Formula, Space group, Case, Functional, Remark, Result
clean Mo(110), -, "C atom (bonded to O, and to 3 Mo of the surface) of intact adsorbed CO, surface coverage 0.89 nm⁻²", r2SCAN on r2SCAN+rVV10 geometries, -, "net Bader charge of the carbon atom in the ground state 0.07 e; atoms-in-molecules (AIM) charge on C with the core vacancy present and its charge counted -0.52 e; screening electrons gained by the adsorbate with the core hole (Bader count, which overstates charge transfer) 1.10"
(101) face of alpha-cristobalite SiO2 carrying 4.9 hydroxyls per square nanometre as single silanols, -, "C atom (bonded to 3 H and O; one of 3 alike) of intact adsorbed Al(OMe)3, surface coverage 0.61 nm⁻²", r2SCAN on r2SCAN+rVV10 geometries, -, "net Bader charge of the carbon atom in the ground state 0.49 e; atoms-in-molecules (AIM) charge on C with the core vacancy present and its charge counted -0.54 e; screening electrons gained by the adsorbate with the core hole (Bader count, which overstates charge transfer) 0.06; highest minus lowest initial-state C 1s core-level shift (CLS) among like atoms 0.20 eV"
clean Ru(0001), -, "C atom (bonded to 2 H and C, and to 2 Ru of the surface; one of 2 alike) of intact adsorbed C2H4, surface coverage 0.99 nm⁻²", r2SCAN on r2SCAN+rVV10 geometries, -, "net Bader charge of the carbon atom in the ground state -0.28 e; atoms-in-molecules (AIM) charge on C with the core vacancy present and its charge counted -1.16 e; screening electrons gained by the adsorbate with the core hole (Bader count, which overstates charge transfer) 0.79"
"hydroxylated monoclinic HfO2(-111) surface (2.3 terminal OH/nm², 2.3 bridging OH/nm²)", -, "C atom (bonded to O and W, and to O of the surface) of intact adsorbed W(CO)6, surface coverage 0.76 nm⁻²", r2SCAN on r2SCAN+rVV10 geometries, "a bond of the surface opens; less sure, as electrons probably drifted into a level that the hole pulls down", "atoms-in-molecules (AIM) charge on C with the core vacancy present and its charge counted 0.36 e; screening electrons gained by the adsorbate with the core hole (Bader count, which overstates charge transfer) 0.70"
p(2×2) asymmetric-dimer reconstruction of clean Si(100), -, "C atom (bonded to O and Mo; C-O 1.14 Å, C-Mo 2.07 Å; one of 3 alike) of intact adsorbed Mo(CO)6, surface coverage 0.85 nm⁻²", r2SCAN on r2SCAN+rVV10 geometries, "at best metastable, as a reacted form is lower", net Bader charge of the carbon atom in the ground state 0.94 e; highest minus lowest initial-state C 1s core-level shift (CLS) among like atoms 0.10 eV
4H-SiC, P63mc, "P-H pair (P(Si)–H(i)), 4H polytype, charge 0, on the Si site with 4 C at 1.89 to 1.90 Å, atom: C with 3 Si at 1.90 to 1.91 Å and 1 P at 1.98 Å, 2.0 Å from the defect", r2SCAN, -, net Bader charge on C in the ground state -2.38 e; Bader charge difference Δq of C (defective minus pristine crystal) 0.35 e